Calculated properties

Crystal  Symmetry  System  Theory  Remark  Surface energy [J/m2]
AgBi₂TaO₄(TeO₃)₂(010)  P1̄  -  DFT-r2SCAN  -  0.34
InGaN2  R3m  (11-20) surface  DFT-r2SCAN  -  1.46
Re₃Pt₄(112̄0)  P6₃/m  -  DFT-r2SCAN  -  2.65
Sr₃IrO₆(101)  P2₁/c  -  DFT-r2SCAN  perhaps lowered by a distortion  1.08
LaCo₂P₄(110)  I4/mmm  treated as non-magnetic  DFT-PBEsol  -  1.01
LiC₃₂O₄N₂H₃₃(111̄)  P1  -  r2SCAN+D4  -  0.15
Ca₃MoO₆(110)  P2₁/c  -  DFT-r2SCAN  -  1.09
Ba4Sb2Te  Cc  (100) surface  r2SCAN+rVV10  may be polar  0.69
Zn2NiO4  P4122  (211) surface, no spin  DFT-r2SCAN  may be polar  1.56
Fe4AlSi3  P4/mmm  (113) surface, no spin  DFT-r2SCAN  -  2.73
LiBiO₃(111)  Pnna  -  DFT-r2SCAN  -  0.86
Ba₂InTaO₆(100)  Fm3̄m  -  DFT-r2SCAN  -  1.20
cubic SrMnO₃(211)  -  -  DFT-r2SCAN  -  1.32
Ta₃Au(134̄1)  R3̄m  -  DFT-r2SCAN  -  2.42
Ta₃WNi₂N(211)  Fd3̄m  treated as non-magnetic  DFT-PBEsol  -  3.24
Ag₇RhP₈N₁₆(111)  P2  -  DFT-r2SCAN  may be polar  1.37